crystal & space group & system & theory & remark & result & experiment \\
\hline
Sr₃Pt₂Cu(102) surface & Pnma & - & r2SCAN & - & electron work function 2.67 eV & - \\
Zr₂V₃Si₄(100) surface & P2₁/c & - & RPBE & on (100), C next to Si, V and Zr, O to V and Zr & RPBE energy barrier for dissociative chemisorption of CO(g) 0.13 eV & - \\
double perovskite Sr₂InReO₆(010) surface & - & - & r2SCAN & - & surface energy per unit area 0.71 J m-2 & - \\
GdBiCr₂O₈ & I4̄m2 & - & HSE06 & - & calculated bandgap 1.19 eV & - \\
columbite iron(II) niobate & - & - & HSE06 & - & calculated smallest direct gap 2.39 eV; ρ 5.43 g/cc; energy relative to the most stable decomposition products -35 meV atom⁻¹ & optical gap 2.08 eV (columbite, Fe2+ to Nb5+ charge-transfer transition) \\
InGaTe₂ & I4/mcm & - & PBEsol & - & formation energy per atom -0.27 eV/atom & - \\
Hf₄TiC₅(310) surface & I4/m & - & r2SCAN & - & electron work function 4.21 eV & - \\
Mo₂GaC MAX phase & - & - & LDA & - & V/N 12.8 Å3/atom & - \\
MgCoSi2 & Cmcm & (100) surface, no spin & r2SCAN & - & surface energy per unit area 1.32 J m-2 & - \\
Mn₄FeGa & C2/m & - & r²SCAN+rVV10 & 47% if the elements aren't told apart & dominant facet family's share of the equilibrium crystal shape (ECS) area 25 % & - \\
CoPdGe₂ & Pmc2₁ & - & r2SCAN & - & ρ 8.88 g/cc; energy relative to the most stable decomposition products 10 meV atom⁻¹; cohesive energy Ec 4.40 eV/atom; DOS at EF 0.15 per eV per atom & - \\
silver metasilicate & P2₁2₁2₁ & start: HSE06 & G0W0@HSE06 with spin-orbit coupling & - & calculated bandgap 2.83 eV & - \\
KLa₂₀Ag₃S₃₂(102) surface & I4̄ & - & r2SCAN & - & surface energy per unit area 0.68 J m-2 & - \\
RbCeTe2 & R-3m & - & r²SCAN+rVV10 & - & ρ 5.02 g/cc; energy relative to the most stable decomposition products -128 meV atom⁻¹; cohesive energy Ec 4.21 eV/atom & - \\
Co₄B₃ & C2/c & - & r2SCAN & - & magnetic moment per atom 0.00 μB/atom & - \\
Cu3PSe4 & Pmn21 & - & r2SCAN & - & clamped-ion permittivity ε∞ computed with the r2SCAN functional 12.52 & - \\